{"compound": "amorphous InGaZnO4 quenched at 3 K/ps", "system": "O atom (bonded to 1 In, 2 Ga and 1 Zn; 3.19 Å from the defect) at an O vacancy holding one H (charge +1; as H on metal; the missing O was bonded to 2 Ga and 2 Zn; nearest metals Zn at 1.6 Å, Zn at 2.2 Å, Ga at 2.3 Å, Ga at 2.6 Å and Ga at 3.5 Å)", "method": "LAK on r2SCAN geometries", "remark": "such values missed their lab check; a learned potential made the glass", "quadrupole coupling C_Q of ¹⁷O [MHz]": -1.75}